- Pt2Ag (space group I4/mmm): r2SCAN meta-GGA electronic DOS in a window of about ±0.4 eV centered on the Fermi energy 0.996 states/eV per atom
- CrSbF6 (space group R-3, No. 148): r2SCAN meta-GGA cell volume per atom 14.2 Å³ per atom
- AgRbSiCl6 (space group P312, No. 149): GGA-PBEsol isotropic shear modulus μ (Hill approximation) 4.80 GPa, E_VRH 13.12 GPa, elastic constant C11 30.92 GPa, elastic constant C12 21.60 GPa, elastic constant C13 10.29 GPa
- InAl3PAs3 (space group Pmm2), -0.8% uniaxial strain along [001]: GGA-PBEsol cell volume per atom 23.4 Å³ per atom
- NbRuCo4 (space group F-43m): LDA (VWN) magnetic moment per atom 0.83 μB per atom
- PtTa2SiGe (space group I4/m, No. 87): optB88-vdW (remark: doubtful: it includes the strain energy of another functional's geometry) ΔHf -0.26 eV/atom
- Ga3InN2As2 (space group Cm, No. 8), 3 GPa: r2SCAN meta-GGA unit-cell edge length a 13.05 angstrom, lattice constant b 3.724 angstrom, lattice constant c 6.280 angstrom, crystal density 6.064 g/cm^3, average nearest-neighbour interatomic distance 2.102 angstrom, mean first-shell distance at the Ga site 2.073 angstrom
- CaAg2Si2 (space group I4/mmm), -1.2% biaxial strain in the (100) plane: HSE06 hybrid DFT cell volume per atom 18.9 Å³ per atom
- GaBaP2O8 (space group C2/m, No. 12): AM05 electronic DOS in a window of about ±0.4 eV centered on the Fermi energy 0.676 states/eV per atom
- FeGe2 (space group C2/m, No. 12): PET-OMat-S (machine-learned potential) (remark: without LO-TO splitting) highest optical phonon frequency at Γ 323 cm⁻¹
- SnCdAs2 (space group Ama2, No. 40), under biaxial strain of -0.75% in the (001) plane: PET-MAD-S 1.6 (machine-learned potential) elastic strain energy 0.597 meV/atom, mean biaxial stress (tension positive) -0.445 GPa
- Cd2HgSeTe2 (space group Imm2): PET-MAD-S 1.6 (machine-learned potential) B0 49 GPa